Simulation summary

| Crystal | Case | Functional | Remark | Calculated dopant-induced band-gap change ΔE_g between host-derived band edges [eV] |
|---|---|---|---|---|
| InGaZnO4 (R3m) doped with tantalum to 4.9×10²⁰ atoms/cm³ (4% of the indium sites) | crystal with Ga and Zn in separate layers, periodic array of neutral dopants, at the undoped r2SCAN lattice, no spin-orbit coupling | TASK on r2SCAN geometries | the same calculation in HSE06 missed its lab check | -0.046 |
| AlSb (F-43m) with Te on 1.56% of the Sb sites (2.7×10²⁰ cm⁻³) | periodic array of neutral dopants, at the undoped r2SCAN+rVV10 lattice, no spin-orbit coupling | r²SCAN | the same calculation in HSE06 missed its lab check | -0.009 |
| R3m InGaZnO4 with 11.1% of the Ga atoms replaced by Se (1.4×10²¹ cm⁻³) | crystal with Ga and Zn in separate layers, periodic array of neutral dopants, at the undoped r2SCAN lattice, site symmetry m, no spin-orbit coupling | r²SCAN | not checked against measurements; another form is close in energy, and other methods may prefer it; other states lie between the host-like edges | 0.394 |
| SiGe (F-43m) with Tl replacing 1.56% of the Si atoms (3.7×10²⁰ cm⁻³) | ordered alloy, periodically repeated neutral dopants, lattice constants fixed at the undoped r2SCAN values, no SOC | TASK on r2SCAN geometries | the same calculation in HSE06 missed its lab check | -0.133 |
| AlSb (F-43m) with Cd on 6.25% of the Al sites (1.1×10²¹ cm⁻³) | periodic array of neutral dopants, at the undoped r2SCAN+rVV10 lattice, no spin-orbit coupling | LAK on r2SCAN geometries | the same calculation in HSE06 missed its lab check | -0.092 |
| H-doped cubic SrTiO3 (Pm-3m) with 4.17% of the O sites substituted (2.1×10²¹ cm⁻³) | periodic array of neutral dopants, at the undoped r2SCAN lattice, no spin-orbit coupling | LAK on r2SCAN geometries | the same calculation in HSE06 missed its lab check | 0.240 |
| Ga-doped wurtzite CdSe (P6₃mc) with 6.25% of the Cd sites replaced by Ga (1.1×10²¹ cm⁻³) | periodic array of neutral dopants, at the undoped r2SCAN+rVV10 lattice, no spin-orbit coupling | LAK on r2SCAN geometries | the same calculation in HSE06 missed its lab check | -0.231 |
| cubic SrTiO3 (Pm-3m) with Sn on 12.5% of the Ti sites (2.1×10²¹ cm⁻³) | periodic array of neutral dopants, at the undoped r2SCAN lattice, no spin-orbit coupling | r²SCAN | the same calculation in HSE06 missed its lab check; forms that distort the whole host were lower | 0.117 |
| GaAs:Sc (F-43m, N_Sc = 6.9×10²⁰ cm⁻³, 3.12% of Ga sites) | periodic array of neutral dopants, at the undoped r2SCAN lattice, no spin-orbit coupling | TASK on r2SCAN geometries | the same calculation in HSE06 missed its lab check | 0.106 |
| In2O3:Lu (Ia-3, [Lu] = 4.8×10²⁰ cm⁻³, 1.56% of In sites) | periodic array of neutral dopants, site beside 6 O, at the undoped r2SCAN lattice, site symmetry 2, no spin-orbit coupling | LAK on r2SCAN geometries | the same calculation in HSE06 missed its lab check; another form is close in energy, and other methods may prefer it | 0.045 |
| Si (Fd-3m) with O on 3.12% of the Si sites (1.5×10²¹ cm⁻³) | periodic array of neutral dopants, at the undoped r2SCAN lattice, site symmetry mm2, no spin-orbit coupling | LAK on r2SCAN geometries | not checked against measurements; the host is distorted throughout the cell; other states lie between the host-like edges | 0.141 |
| 4H-SiC (P63mc) doped with 7.6×10²⁰ cm⁻³ Se (1.56% of the C sublattice) | periodic array of neutral dopants, site beside 4 Si (hexagonal), at the undoped r2SCAN lattice, site symmetry m, no spin-orbit coupling | TASK on r2SCAN geometries | not checked against measurements; another form is close in energy, and other methods may prefer it; other states lie between the host-like edges | -0.020 |
| crystalline Si3Ge (P-4m2) with 3.8×10²⁰ cm⁻³ of Te impurities at 1.04% Si-site occupancy | ordered alloy, periodic array of neutral dopants, site beside 2 Si and 2 Ge, at the undoped r2SCAN lattice, site symmetry mm2, no spin-orbit coupling | r²SCAN | the same calculation in HSE06 missed its lab check; another form is close in energy, and other methods may prefer it | -0.016 |
| InGaZnO4 (R3m) doped with hafnium to 4.9×10²⁰ atoms/cm³ (4% of the zinc sites) | crystal with Ga and Zn in separate layers, periodic array of neutral dopants, at the undoped r2SCAN lattice, no spin-orbit coupling | LAK on r2SCAN geometries | the same calculation in HSE06 missed its lab check | 0.002 |
| SiGe:Be (F-43m, N_Be = 3.7×10²⁰ cm⁻³, 1.56% of Ge sites) | ordered alloy, periodic array of neutral dopants, at the undoped r2SCAN lattice, no spin-orbit coupling | r²SCAN | the same calculation in HSE06 missed its lab check | -0.065 |
| R3m InGaZnO4 with 11.1% of the Ga atoms replaced by P (1.4×10²¹ cm⁻³) | crystal with Ga and Zn in separate layers, periodic array of neutral dopants, at the undoped r2SCAN lattice, site symmetry m, no spin-orbit coupling | HSE06 on r2SCAN geometries | this method missed its lab check; another form is close in energy, and other methods may prefer it | -0.304 |